Calculated properties

eta-Fe5Si3, Nb_Fe defect (8-fold site), on 1 of 20 sublattice sites; r2SCAN; density of states N(E) averaged over approximately EF ± 0.4 eV 0.668 states/eV per atom; degree of spin polarisation around EF -53.81 %; total magnetic moment per cell 37.07 μ_B; maximum atom-resolved spin moment 2.470 μ_B
NiCo3Al2 (space group #123); PBEsol; bulk modulus 199 GPa
La2PdN2 (space group I4/mmm); PBEsol; G_VRH 55.07 GPa; E_Hill 143.3 GPa; isotropic Poisson ratio (VRH) 0.301; longitudinal sound velocity vl (polycrystalline) 4.942 km/s; speed of sound (shear waves, polycrystal) 2.638 km/s; Debye temperature from elastic wave velocities 339.2 K
W2MoN3 (space group P1); HSE06; density of states N(E) averaged over approximately EF ± 0.4 eV 0.453 states/eV per atom
Rb2PdCl3I (space group #38), (110) surface plane, film thickness 4.1 Å; PET-OMat-S (machine-learned potential); surface formation energy 0.10 J/m^2
LiLuPdGe (space group F-43m), Ca substituting for Lu, 1 in 8; r2SCAN+rVV10; calculated width of the largest electronic gap close to EF 0.451 eV; calculated electronic gap between occupied and empty levels 0.000 eV
VB3 (space group #12), (001) surface plane, film thickness 16.5 Å; HSE06; density of states N(E) averaged over approximately EF ± 0.2 eV 0.280 states/eV per atom
Ir2AuZn4 (space group #65), neutral V_Au defect, supercell of 28 atoms; LDA; density of states N(E) averaged over approximately EF ± 0.4 eV 0.309 states/eV per atom
CdInPSe (space group #160); evGW0@r2SCAN; calculated electronic band gap 1.39 eV
SmOBr (space group P4/nmm), (100) surface, 3.9 Å film; PBEsol+SOC; density of states N(E) averaged over approximately EF ± 0.2 eV 2.369 states/eV per atom; maximum atom-resolved spin moment 5.013 μ_B; largest magnitude of the atomic orbital moment μL 1.851 μ_B
Sr2SnS3 (space group #15), (001) surface plane, film thickness 11.9 Å; HSE06; electron affinity χ 1.31 eV
ZrSb (space group #63), (010) surface plane, film thickness 15.6 Å; LDA; density of states N(E) averaged over approximately EF ± 0.2 eV 0.768 states/eV per atom